wurtzite cadmium sulfide in P63mc, molybdenum incorporated on the cadmium sublattice (MoCd) | DD-RSH-CAM | emission FWHM at 300 K for hole capture in charge state +1: 0.46 eV
incorporated water (one molecule, as H2O or two hydroxyls) in amorphous In-Ga-Zn-O with [In]:[Ga]:[Zn] = 2:3:1, at a site beside a void where it rests at charge 0 as two hydroxyls, with O bonded to Ga at 1.92 Å, In at 2.26 Å, and O bonded to Ga at 1.85 Å, In at 2.28 Å | HSE06 (relaxed in HSE06) (remark: a learned potential made the glass; not checked against measurements, and a related check on crystals missed; one site in one model) | E(2 OH) − E(intact molecule): -1.00 eV
BHBr⁻(g) → BH(g) + Br⁻(g) | ωB97M-V//ωB97X-D3(BJ) (remark: not checked against measurements) | fragmentation energy at 0 K: 1.24 eV
added Cu atom in a-ZnSnO3, average of the lowest-energy sites of the cells | r2SCAN+rVV10 on r2SCAN geometries (remark: not checked against measurements; a learned potential made the glass; charge or spin leaves the guest in some cells; a charge between them is left out, as it didn't stay on the guest; inside a band) | transition level ε(+1/-1) measured from the VBM: 1.25 eV
aqueous cleavage of the Si-Si bond of Si(NH2)3-SiH3 (a cluster model of silicon-rich nitride) by HF, microsolvated by 3 extra waters, 1 mol/L etchant, associative route | ωB97M-V/SMD//B3LYP-D4 (remark: this method missed its lab check) | relative free energy of the product complex (PC) at 25 °C, with the sum of the isolated reactants set to zero: -159.9 kJ mol⁻¹
OH adsorbed on O-precovered Mo(110) with 15.2 O atoms per nm², surface cell area 1.12 nm² | r2SCAN+rVV10//rev-vdW-DF2 (remark: the same calculation in rev-vdW-DF2 missed its lab check on clean surfaces; the surface itself rearranges) | formation energy relative to H2O(g) and H2(g): -0.19 eV | adsorption energy difference from the bare surface (positive if weaker): 1.37 eV
CH3N(CH3)CH2C(CH3)O* on Al-terminated θ-CuAl2(001) | r2SCAN+rVV10//rev-vdW-DF2 (remark: the same calculation in rev-vdW-DF2 missed its lab check on binding energies) | harmonic ΔG_ads at 200 °C, 10 Pa: -1.59 eV | harmonic ΔG_ads at 300 °C, 10 Pa: -1.26 eV | harmonic ΔG_ads at 400 °C, 10 Pa: -0.93 eV
adsorbate-free Rh (111) facet, C atom (bonded to 3 H and N; one of 4 alike) of intact adsorbed SiMe2(NMe2)2, adsorbate coverage of 1.01 per nm² | r2SCAN ΔSCF on r2SCAN+rVV10 geometries (remark: not checked against measurements) | C 1s CLS (reference: C bonded to 3 H and N in gaseous BDMADMS, adsorbate-free surface WF added): -0.16 eV | initial-state part of the C 1s shift (relative to C bonded to 3 H and N in gaseous SiMe2(NMe2)2, after adding the adsorbate-free surface's work function): 2.27 eV | final-state (screening) part of the C 1s shift (relative to C bonded to 3 H and N in gaseous SiMe2(NMe2)2, after adding the adsorbate-free surface's work function): -2.43 eV